Calculated properties

| crystal | symmetry | case | functional | remark | defect formation energy at mid-gap [eV] |
|---|---|---|---|---|---|
| CaAl2O4 | P21/c | interstitial Ca, in the growth that favours it most | r2SCAN with HSE06 band edges | further charges may be stable | -1.39 |
| K$_4$Nb$_8$SiO$_{34}$P$_4$ | No. 115 | F$_\text{O}$ center, site 2g at 0 0.5 0.75, in the growth that favours it most | r2SCAN with HSE06 band edges | By its imaginary polar vibration the perfect crystal would distort at 0 K, and these numbers are for the undistorted form | -1.49 |
| rhombohedral BiI$_3$ | - | Bi$_\text{i}$ center, in equilibrium with the phases into which the crystal would decompose | r2SCAN+rVV10 with HSE06 band edges | further charges may be stable | 0.82 |
| Sr$_2$BaO$_3$ | No. 71 | N$_\text{O}$ center, site 4j at 0.5 0 0.18, in the growth that favours it most | r2SCAN with HSE06 band edges | - | 1.25 |
| SnCd$_2$SiAs$_4$ | No. 82 | v$_\text{Cd}$ center, site 2c at 0 0.5 0.25, in the growth that favours it most | r2SCAN+rVV10 with HSE06 band edges | further charges may be stable | 1.52 |
| Sc(TeO3)F | Pnna, #52 | O self-interstitial, in the growth that favours it most | r2SCAN with HSE06 band edges | further charges may be stable | 1.31 |
| ZnMg$_5$O$_6$ | No. 12 | Li$_\text{Mg}$ center, site 4g at 0 0.33 0, in the growth that favours it most | r2SCAN with HSE06 band edges | further charges may be stable | -0.60 |
| MgGa2SiAs4 | I-42m | interstitial H, in the growth that favours it most | r2SCAN with HSE06 band edges | - | 1.83 |
| B-Nb$_2$O$_5$ | - | Li$_\text{i}$ center, in the growth that favours it most | r2SCAN with HSE06 band edges | further charges may be stable | -1.20 |
| InMgCuTe$_3$ | No. 8 | v$_\text{In}$ center, in the growth that favours it most | r2SCAN+rVV10 with HSE06 band edges | further charges may be stable | 1.50 |
| Ga$_4$Sb$_3$As | No. 121 | As$_\text{Sb}$ center, site 4d at 0 0.5 0.25, in the growth that favours it most | r2SCAN+rVV10 with HSE06 band edges | - | 0.06 |
| Mg2Zn3SeS4 | I-4m2 | Co on Mg's site, in the growth that favours it most | r2SCAN with HSE06 band edges | further charges may be stable | 0.07 |